{"formula": "freestanding HfO₂ membrane with (100) faces and 4 cation layers, derived from the antipolar orthorhombic Pbca polymorph", "case": "indexing cell: 10.0 × 5.2 × 5.0 Å, adsorbates: none", "xc": "HSE06 on r2SCAN+rVV10 geometries", "remark": "not checked against measurements; it may have no barrier to the lower form; only metastable; the k-mesh can miss a band edge", "energy from the valence band maximum to the vacuum level (average of both surfaces) [eV]": 8.17, "EA (average of both surfaces) [eV]": 2.79, "calculated VBM–CBM gap (counting any surface states) [eV]": 5.39}
{"formula": "free-standing (011) slab of monoclinic (P21/c) ZrO₂ with 8 cation layers", "case": "bare surfaces", "xc": "HSE06 on r2SCAN+rVV10 geometries", "remark": "not checked against measurements; the k-mesh can miss a band edge", "energy from the valence band maximum to the vacuum level (average of both surfaces) [eV]": 6.99, "EA (average of both surfaces) [eV]": 1.70, "calculated VBM–CBM gap (counting any surface states) [eV]": 5.28}
{"formula": "free-standing (112) slab of tetragonal (P42/nmc) Hf₀.₅Zr₀.₅O₂ with 8 cation layers", "case": "bare slab biaxially strained by -1.5%, Hf and Zr on alternating cation planes, indices based on a 3.6 × 3.6 × 5.2 Å unit cell", "xc": "HSE06 on r2SCAN+rVV10 geometries", "remark": "not checked against measurements; the k-mesh can miss a band edge", "IE (higher-E_vac face) [eV]": 6.68, "surface ionization potential on the side where the vacuum level lies lower [eV]": 6.63, "E_vac − E_CBM at the surface with the higher vacuum level [eV]": 2.15, "χ (surface with lower E_vac) [eV]": 2.10, "calculated VBM–CBM gap (counting any surface states) [eV]": 4.53}
{"formula": "anatase TiO₂ (100) (bulk I41/amd, free-standing slab, 12 cation layers)", "case": "bare surfaces", "xc": "one-shot HSE06 on r2SCAN+rVV10 orbitals and geometries", "remark": "not checked against measurements; the k-mesh can miss a band edge", "IE (higher-E_vac face) [eV]": 8.07, "surface ionization potential on the side where the vacuum level lies lower [eV]": 8.05}
{"formula": "free-standing α-Al₂O₃(112̄0) thin film (corundum, R3̄c, 6 cation layers)", "case": "hkl in the 4.8 × 4.8 × 13.0 Å cell setting, 2 HF/36 Å² adsorbed on each face", "xc": "one-shot HSE06 on r2SCAN+rVV10 orbitals and geometries", "remark": "not checked against measurements; sensitive to the arrangement of H; the k-mesh can miss a band edge", "energy from the valence band maximum to the vacuum level (average of both surfaces) [eV]": 8.68, "EA (average of both surfaces) [eV]": 1.68, "calculated VBM–CBM gap (counting any surface states) [eV]": 7.00}